According to r2SCAN meta-GGA, YMgCo2Ni2 [Imm2] has a heat of formation of -0.19 eV atom⁻¹. At the r2SCAN meta-GGA level, ordered AgIn0.5Ga0.5TeSe [C2] shows a heat of formation of -0.43 eV atom⁻¹. According to r2SCAN meta-GGA, LiAg3Au3 [P63/m] has a heat of formation of -0.20 eV atom⁻¹. According to r2SCANh, Bi3GaTa12O36 [Cm] (no spin) has a heat of formation of -2.77 eV atom⁻¹.